{"formula": "hexagonal intermetallic NbAuMg", "sg": "P63/mmc", "xc": "DFT-r2SCAN", "mass per unit volume [g cm⁻³]": 9.935, "average distance from each atom to its closest neighbor [Å]": 2.715, "a-axis length [Å]": 4.726, "cell length c [Å]": 5.431, "average distance from the Mg site to its 3 nearest neighbors [Å]": 2.720}
{"formula": "hexagonal intermetallic NbNi3", "sg": "P63/mmc", "xc": "SevenNet-0 (machine-learned potential)", "bulk modulus K [GPa]": 231}